DFT results

Al6NP4As in P3m1 | MACE-MPA-0 (machine-learned potential) | lowest q = 0 optical phonon frequency ν_opt (minus sign if imaginary) 54.56 cm^-1
ordered SrCd0.5Zn0.5OS in P3m1 | rVV10 | lowest q = 0 optical phonon frequency ν_opt (minus sign if imaginary) 55.41 cm^-1
In3Ga4AlSb8 in Pm | PET-OMAD-S (machine-learned potential) | lowest q = 0 optical phonon frequency ν_opt (minus sign if imaginary) 24.88 cm^-1
Ti2CoAl5 in P4/mmm | PET-OMat-S (machine-learned potential) | lowest q = 0 optical phonon frequency ν_opt (minus sign if imaginary) 141.0 cm^-1
Co5Fe3 in Cmmm | DFT (LDA) | lowest q = 0 optical phonon frequency ν_opt (minus sign if imaginary) 96.83 cm^-1
Y2CoAuO6 in R-3 | PET-OMat-S (machine-learned potential) | lowest q = 0 optical phonon frequency ν_opt (minus sign if imaginary) 124.5 cm^-1
C23H11F5O2S2 in P-1, at 0.5 GPa | HSE06+D3(BJ) (remark: doubtful: the cell isn't fully relaxed) | lowest q = 0 optical phonon frequency ν_opt (minus sign if imaginary) 33.02 cm^-1
ordered InTe0.5Se0.5 in P6_3mc | PET-MAD-S 1.6+D3(BJ) (machine-learned potential) | lowest q = 0 optical phonon frequency ν_opt (minus sign if imaginary) 16.68 cm^-1
Fe7Ni9 in I4/mmm | SevenNet-0 (machine-learned potential) (remark: not the ground state; doubtful: it relaxed to a cell whose proportions differ from the given one's by over 8%) | lowest q = 0 optical phonon frequency ν_opt (minus sign if imaginary) 106.2 cm^-1
orthopyroxene magnesium metagermanate, -1.5% biaxial strain in the (001) plane | rigid-ion Morse (force field) | lowest q = 0 optical phonon frequency ν_opt (minus sign if imaginary) 47.17 cm^-1
Nb2Ta4Mo3 in P-3m1 | SevenNet-0 (machine-learned potential) | lowest q = 0 optical phonon frequency ν_opt (minus sign if imaginary) 56.48 cm^-1
RbMgAgTe2 in I-4m2 | PBEsol+D3(BJ) | lowest q = 0 optical phonon frequency ν_opt (minus sign if imaginary) 60.67 cm^-1